BeSiTe₄Tl₂ (I4̄2m, tetragonal) by r²SCAN, of the electrons alone → double refraction 0.076, refractive index 3.312
chalcopyrite lithium indium telluride by r²SCAN, of the electrons alone, at long wavelengths → double refraction 0.079, refractive index 2.540
NaGaBrCl3 (Cm) by r²SCAN, of the electrons alone, at long wavelengths → double refraction 0.046, refractive index 1.661
claudetite I (arsenic trioxide) by HSE06+D3, of the electrons alone, at long wavelengths → double refraction 0.112, refractive index 1.906 [expt.: size of the birefringence = 0.14 (claudetite, greatest minus least index), refractive index = 1.92 (claudetite, at 589 nm, anisotropic crystal)]
Cs2Ni3Se4 (Fmmm) by r²SCAN, of the electrons alone, at long wavelengths → double refraction 0.672, refractive index 2.653
B₂O₆S (C2, monoclinic) by r²SCAN, of the electrons alone, at long wavelengths → double refraction 0.073, refractive index 1.588
thallium silver thorium telluride Tl₂Ag₂ThTe₄ (C2/m, monoclinic) by r²SCAN, of the electrons alone, at long wavelengths → double refraction 0.122, refractive index 3.205
ErP₂Se₆Tl (P2₁, monoclinic) by r²SCAN, of the electrons alone, at long wavelengths → double refraction 0.051, refractive index 2.749
thallium lutetium telluride TlLuTe₂ (R3̄m, rhombohedral) by r²SCAN, of the electrons alone → double refraction 0.117, refractive index 2.998
rubidium bromide RbBr₂ (C2/m, monoclinic) by r²SCAN, of the electrons alone, at long wavelengths → double refraction 0.564, refractive index 1.845
cubic perovskite CaF₃Tl by HSE06, of the electrons alone, at long wavelengths → double refraction 0.000, refractive index 1.618
hexagonal HgO (P3121) by r²SCAN, of the electrons alone → double refraction 0.257, refractive index 2.391 [expt.: HgO (montroydite, Pnma): size of the birefringence = 0.28 (at 671 nm, greatest minus least index, Li light); HgO (yellow, Pnma): refractive index = 2.37]
mercury aluminum sulfide HgAlS₂ (P1̄, triclinic) by r²SCAN, of the electrons alone, at long wavelengths → double refraction 0.405, refractive index 2.459
silver scandium sulfide AgScS₂ (R3̄m, rhombohedral) by r²SCAN, of the electrons alone, at long wavelengths → double refraction 0.135, refractive index 2.835
calcium lead chloride CaPbCl₄ (P4/mmm, tetragonal) by r²SCAN, of the electrons alone, at long wavelengths → double refraction 0.008, refractive index 1.912
ClITl₂ (Fm3̄m, cubic) by r²SCAN, of the electrons alone → double refraction 0.000, refractive index 2.421
Ba₄OSb₂ (I4mm, tetragonal) by r²SCAN, of the electrons alone, at long wavelengths → double refraction 0.077, refractive index 2.818
B₂HgS₄ (P1̄, triclinic) by r²SCAN, of the electrons alone → double refraction 0.604, refractive index 2.158
Mg2TiSiO6 (R-3) by HSE06, of the electrons alone, at long wavelengths → double refraction 0.146, refractive index 1.881
calcite CaCO3 (R-3c) by HSE06, of the electrons alone, at long wavelengths → double refraction 0.159, refractive index 1.587 [expt.: size of the birefringence = 0.17 (calcite, at 589 nm), refractive index = 1.6 (calcite, at 589 nm, single value)]
lithium barium phosphide LiBaP (P6̄m2, hexagonal) by r²SCAN, of the electrons alone, at long wavelengths → double refraction 0.402, refractive index 2.775
barium lanthanum cadmium selenide Ba₃La₈CdSe₁₆ (P4̄, tetragonal) by r²SCAN, of the electrons alone, at long wavelengths → double refraction 0.058, refractive index 2.789
AsFO₅Th₂ (P1̄, triclinic) by r²SCAN, of the electrons alone, at long wavelengths → double refraction 0.125, refractive index 1.912
sodium zirconium bromide Na₂ZrBr₆ (P3̄1m, trigonal) by r²SCAN, of the electrons alone → double refraction 0.020, refractive index 1.818
Cs2P3 (Fmmm) by r²SCAN, of the electrons alone, at long wavelengths → double refraction 0.222, refractive index 2.128
Ba(N₃)₂ (barium azide) (R3̄m, rhombohedral) by HSE06, of the electrons alone, at long wavelengths → double refraction 0.504, refractive index 1.638
LiCaP (P63/mmc) by r²SCAN, of the electrons alone, at long wavelengths → double refraction 0.277, refractive index 2.729
Cl₂F₅K₃ (P3̄m1, trigonal) by HSE06, of the electrons alone, at long wavelengths → double refraction 0.196, refractive index 1.397
potassium lithium titanium oxide KLiTiO₃ (C2/c, monoclinic) by HSE06, of the electrons alone, at long wavelengths → double refraction 0.189, refractive index 1.785
Br₂HfI₄Rb₂ (I4/mmm, tetragonal) by r²SCAN, of the electrons alone, at long wavelengths → double refraction 0.082
CuMg₂S₄Sb (R3m, rhombohedral) by r²SCAN, of the electrons alone, at long wavelengths → double refraction 0.244, refractive index 3.031
Bi₂GeSe₄ (R3̄m, rhombohedral) by r²SCAN, of the electrons alone, at long wavelengths → double refraction 0.935, refractive index 4.377